Simulation summary

ferroelectric orthorhombic hafnia, Sc replacing Hf, total magnetic moment 1 μB for q = 0 and 0 μB for q = -1 by DFT-HSE06 (remark: the same atoms are lower as another defect; such values missed their lab check) -> effective phonon energy at charge 0, 0/-1 configuration coordinate 28 meV, lattice relaxation energy in charge state -1, starting from the relaxed structure of charge state 0 1.29 eV, HR factor, q = -1, starting at the q = 0 geometry 35, effective phonon energy at charge -1, 0/-1 configuration coordinate 32 meV, PL FWHM (0 K, electron capture, initial charge 0) 0.55 eV